{"compound": "potassium sodium protactinium fluoride KNaPaF6", "space_group": "P-3", "method": "r2SCAN shifted to the HSE06 gap", "static refractive index n(0)": 1.49, "high-frequency dielectric constant": 2.22, "index of refraction at 589 nm": 1.50, "optical anisotropy Δn in the long-wavelength limit": 0.012, "Δn(589 nm)": 0.012, "Abbe value": 79}
{"compound": "LiGaCr4S8", "space_group": "F-43m", "method": "r2SCAN shifted to the HSE06 gap", "static refractive index n(0)": 2.78, "high-frequency dielectric constant": 7.71, "index of refraction at 589 nm": 3.16, "threshold energy for direct absorption of 1 per micrometer [eV]": 2.26, "calculated offset of the absorption onset above the band gap [eV]": 0.13, "threshold energy for direct absorption of 10 per micrometer [eV]": 2.66}
{"compound": "sodium molybdenum oxide Na4MoO5", "space_group": "I4", "method": "r2SCAN shifted to the HSE06 gap", "static refractive index n(0)": 1.89, "high-frequency dielectric constant": 3.57, "index of refraction at 589 nm": 1.94, "optical anisotropy Δn in the long-wavelength limit": 0.169, "Δn(589 nm)": 0.198, "Abbe value": 22}
{"compound": "RbAgNpS3", "space_group": "Cmcm", "method": "r2SCAN+rVV10 shifted to the HSE06 gap", "static refractive index n(0)": 2.40, "high-frequency dielectric constant": 5.77, "index of refraction at 589 nm": 2.82, "optical anisotropy Δn in the long-wavelength limit": 0.321, "Δn(589 nm)": 0.730, "threshold energy for direct absorption of 1 per micrometer [eV]": 2.07}
{"compound": "calcium aluminum chromium oxide Ca2AlCrO5", "space_group": "Ima2", "method": "r2SCAN+U shifted to the HSE06 gap", "static refractive index n(0)": 1.85, "high-frequency dielectric constant": 3.43, "index of refraction at 589 nm": 1.88, "optical anisotropy Δn in the long-wavelength limit": 0.062, "Δn(589 nm)": 0.068, "Abbe value": 41}
{"compound": "rubidium gold hydride RbAuH", "space_group": "Cmmm", "method": "r2SCAN+rVV10 shifted to the HSE06 gap", "static refractive index n(0)": 2.26, "high-frequency dielectric constant": 5.11, "index of refraction at 589 nm": 2.46, "optical anisotropy Δn in the long-wavelength limit": 0.404, "Δn(589 nm)": 0.588, "threshold energy for direct absorption of 1 per micrometer [eV]": 1.66}
{"compound": "potassium sodium hydride KNa2H3", "space_group": "P-3m1", "method": "r2SCAN shifted to the HSE06 gap", "static refractive index n(0)": 1.64, "high-frequency dielectric constant": 2.68, "index of refraction at 589 nm": 1.69, "optical anisotropy Δn in the long-wavelength limit": 0.003, "Δn(589 nm)": 0.005, "Abbe value": 19}
{"compound": "potassium lanthanum neptunium oxide K2LaNpO6", "space_group": "Fm-3m", "method": "r2SCAN shifted to the HSE06 gap with spin–orbit coupling", "static refractive index n(0)": 1.97, "high-frequency dielectric constant": 3.90, "index of refraction at 589 nm": 2.04, "Abbe value": 19, "threshold energy for direct absorption of 1 per micrometer [eV]": 3.27, "calculated offset of the absorption onset above the band gap [eV]": 0.52}